According to rev-vdW-DF2, the dissociation of adsorbed CH₃CH₂OH to adsorbed CH₃CH₂O and H on Ir(111) with 3.1 preadsorbed acetylacetonate ligands per nm² (1.61 nm² cell, acac: acetylacetonate) (remark: this method missed its lab check on clean surfaces' barriers; the layer has a lower arrangement that the search missed; the layer rearranges into a lower form than its reference; the search may have missed a lower arrangement of the layer; any barrier to entering the layer is left out) has an E_TS relative to the gas-phase reactant of 0.23 eV.

According to r²SCAN+rVV10//rev-vdW-DF2, the dissociation of adsorbed H₂O to adsorbed OH and H on Ru(101̄5) with 1.8 preadsorbed acetylacetonate ligands per nm² (1.69 nm² cell, acac: acetylacetonate) (remark: the same calculation in rev-vdW-DF2 missed its lab check on clean surfaces' barriers; any barrier to entering the layer is left out) has an E_TS relative to the gas-phase reactant of -0.24 eV.

At the optB88-vdW//rev-vdW-DF2 level, the reaction Ti(CH3CH(CH3)O)4* → Ti(CH3CH(CH3)O)3* + CH3CH(CH3)O* on Si-terminated C54-TiSi2(111) precovered with 7.7 CH3 per nm² (1.82 nm² of surface per periodic cell) (remark: the same calculation in rev-vdW-DF2 missed its lab check on clean surfaces' barriers; the surface itself rearranges; the layer rearranges into a higher form than its reference, and a lower one may exist; a lower path, on which other bonds change too, may exist) shows an E_TS relative to the gas-phase reactant of 1.65 eV.

According to RPBE//rev-vdW-DF2, *Al(CH₃)₃ decomposition to *Al(CH₃)₂ + *CH₃ over the Al-terminated (110) facet of Al₃Ta already covered by 7.2 Br adatoms per nm² (1.4 nm² of surface per periodic cell) (remark: the layer has a lower arrangement that the search missed; the surface itself rearranges; counts from the reactant's rearranged layer; may include a further rebuilding of the surface; any barrier to entering the layer is left out) has an E_TS relative to the gas-phase reactant of 0.83 eV.

At the optB88-vdW//rev-vdW-DF2 level, the reaction Rh(CH2CHCHCH2)(Cp)* → Rh(CH2CHCHCH)(Cp)* + H* on Rh(111) precovered with 1.9 (Cp) per nm² (1.57 nm² of surface per periodic cell) (remark: the same calculation in rev-vdW-DF2 missed its lab check on clean surfaces' barriers) shows an E_TS relative to the gas-phase reactant of -0.90 eV.

At the RPBE//rev-vdW-DF2 level, Si₂Cl₆* → SiCl₂SiCl₃* + Cl* on δ-Ni₂Si(100) (axes b < a < c), Ni termination, 22.9 Ni per nm² precoverage (1.05 nm² of surface per periodic cell) (remark: the saddle is mainly another motion than the bond's breaking) shows an E_TS relative to the gas-phase reactant of 0.62 eV.

According to optB88-vdW//rev-vdW-DF2, the reaction Mo(PhEt)2* → Mo(PhEt)* + PhEt* on Mo(321) precovered with 7.8 H per nm² (1.67 nm² cell, PhEt: ethylbenzene) (remark: the same calculation in rev-vdW-DF2 missed its lab check on clean surfaces' barriers; any barrier to entering the layer is left out; DFT didn't follow the whole path) has an E_TS relative to the gas-phase reactant of -4.26 eV.

At the r²SCAN+rVV10//rev-vdW-DF2 level, SiF₄* → SiF₃* + F* on Ru/Si-terminated CsCl-type RuSi(110) with 12.3 F/nm² preadsorbed (0.97 nm² of surface per periodic cell) (remark: the same calculation in rev-vdW-DF2 missed its lab check on clean surfaces' barriers; the layer has a lower arrangement that the search missed; the surface itself rearranges; counts from the reactant's rearranged layer; may include a further rebuilding of the surface) shows an E_TS relative to the gas-phase reactant of 1.54 eV.

At the r²SCAN+rVV10//rev-vdW-DF2 level, the formation of Co(PF₃)₄* and H* from CoH(PF₃)₄* on the Co/Si-terminated CoSi(100) slab with N(CH₃)₂ preadsorbed at a surface density of 2.6 nm⁻² (1.56 nm² of surface per periodic cell) (remark: the same calculation in rev-vdW-DF2 missed its lab check on clean surfaces' barriers; the slab's lower magnetic state isn't used) shows an E_TS relative to the gas-phase reactant of -0.21 eV.

At the rev-vdW-DF2 level, the reaction MoH2Cp2* → MoHCp2* + H* on Si-terminated tetragonal MoSi2(112) precovered with 3.0 (Cp) per nm² (1.65 nm² of surface per periodic cell) (remark: this method missed its lab check on clean surfaces' barriers; the search may have missed a lower arrangement of the layer; any barrier to entering the layer is left out) shows an E_TS relative to the gas-phase reactant of -0.23 eV.

According to optB88-vdW//rev-vdW-DF2, the reaction AlCl3* → AlCl2* + Cl* on Al-terminated θ-CuAl2(001) precovered with 2.2 acac per nm² (1.83 nm² cell, acac: acetylacetonate) (remark: the same calculation in rev-vdW-DF2 missed its lab check on clean surfaces' barriers; the saddle has no imaginary mode on a rigid slab; the surface itself rearranges; counts from the reactant's rearranged layer; the top may be too high, as its layer is in a higher form than the reactant's) has an E_TS relative to the gas-phase reactant of -1.53 eV.

According to optB88-vdW//rev-vdW-DF2, Al(CH₃)₂Cl* → Al(CH₃)₂* + Cl* on I-precovered Al/Sc-terminated Al₃Sc(111) (5.2 I/nm²) (1.16 nm² of surface per periodic cell) (remark: the same calculation in rev-vdW-DF2 missed its lab check on clean surfaces' barriers; the saddle has no imaginary mode on a rigid slab; any barrier to entering the layer is left out) has an E_TS relative to the gas-phase reactant of -0.62 eV.

At the optB88-vdW//rev-vdW-DF2 level, the reaction AlH(CH3)2* → Al(CH3)2* + H* on Al-terminated γ-TiAl(110) precovered with 7.3 Br per nm² (1.37 nm² of surface per periodic cell) (remark: the same calculation in rev-vdW-DF2 missed its lab check on clean surfaces' barriers; the layer has a lower arrangement that the search missed; the barrier may be too high, as the path starts above the reactants' lowest state; the saddle has no imaginary mode on a rigid slab; the surface itself rearranges; may include a further rebuilding of the surface; any barrier to entering the layer is left out) shows an E_TS relative to the gas-phase reactant of -0.51 eV.

At the r²SCAN+rVV10//rev-vdW-DF2 level, the reaction Si3H8* → SiH3SiH2* + SiH3* on Si-terminated MnP-type RhSi(011) (axes b < a < c) precovered with 4.4 PF3 per nm² (1.58 nm² of surface per periodic cell) (remark: the same calculation in rev-vdW-DF2 missed its lab check on clean surfaces' barriers; only an estimate, as no saddle converged) shows an E_TS relative to the gas-phase reactant of 0.25 eV.

At the optB88-vdW//rev-vdW-DF2 level, Cl elimination from adsorbed SiHCl₃ to adsorbed SiHCl₂ on Si-terminated CoSi₂(111) already carrying 9.0 Cl/nm² (1.12 nm² of surface per periodic cell) (remark: the same calculation in rev-vdW-DF2 missed its lab check on clean surfaces' barriers; the barrier may be too high, as the path starts above the reactants' lowest state; the saddle has no imaginary mode on a rigid slab; may include a further rebuilding of the surface; the saddle is mainly another motion than the bond's breaking) shows an E_TS relative to the gas-phase reactant of 3.37 eV and a ΔE_a,app (covered − clean), with gas-phase reference states of 2.76 eV.

At the rev-vdW-DF2 level, the reaction SiH2I2* → SiHI2* + H* on Si-terminated PtSi(011) (axes b < a < c) precovered with 3.8 CH3 per nm² (1.58 nm² cell) (remark: this method missed its lab check on clean surfaces' barriers; any barrier to entering the layer is left out) shows an E_TS relative to the gas-phase reactant of -0.37 eV.